Me-amd adsorbed on Co/Si-terminated CoSi2(110), Me-amd: N,N'-dimethylacetamidinate / optB88-vdW//rev-vdW-DF2 (remark: the same calculation in rev-vdW-DF2 missed its lab check) / E_form (ref. CH₄(g), NH₃(g), H₂(g)): 2.52 eV
one Cl atom replacing one O atom in amorphous In-Ga-Zn oxide (In:Ga:Zn atomic ratio 2:1:1), mean over sites, Fermi level at the conduction band minimum, against ½Cl₂ and ½O₂ / HSE06 (relaxed in HSE06) (remark: a learned potential made the glass; not checked against measurements) / E_f (q = +1): 2.00 eV
CC(O)CCHO(ads) on Ir(100) / optB88-vdW//rev-vdW-DF2 (remark: the same calculation in rev-vdW-DF2 missed its lab check) / E_form (ref. CH₄(g), H₂O(g), H₂(g)): 4.91 eV
In on Hf's site near the interface of amorphous HfO2 on amorphous In2O3, 0.4 Å into the amorphous HfO2 from interface 1, at a site bonded to 6 O, Fermi level at the VBM of amorphous In2O3, against tetragonal In and hcp Hf / HSE (remark: one site in one model; a hybrid's energy for a metal is a doubtful reference; not checked against measurements) / E_f (q = +1): 5.49 eV / E_f (q = 0): 7.35 eV